DFT results

Crystal	System	Theory	Remark	Result
(001)-oriented monoclinic HfO2 after surface hydroxylation (7.6 × 10¹⁴ OH/cm² in bridging sites)	surface Hf atom (bonded to 6 O, and to F of the adsorbate; 1.1 Å below the adsorbate-free surface's top heavy atom) beside intact adsorbed HF, adsorbed at a surface density of 0.95 × 10¹⁴ per cm²	PBEsol ΔSCF on r2SCAN+rVV10 geometries	its lab check passed, but had no case like this; at best metastable, as a reacted form is lower; less sure for a transition metal in a compound	core-level Hf 4f7/2 binding-energy shift (relative to the substrate's own line) 0.22 eV
bare Mo(110) surface	Hf atom (bonded to 4 O, and to Mo of the surface) of intact adsorbed Hf(OEt)4, adsorbed at a surface density of 0.65 × 10¹⁴ per cm²	PBEsol ΔSCF on r2SCAN+rVV10 geometries	not checked against measurements; less sure for a transition metal in a compound	core-level Hf 4f7/2 binding-energy shift (relative to Hf bonded to 4 O in gaseous Hf(OEt)4, after adding the adsorbate-free surface's work function) -1.29 eV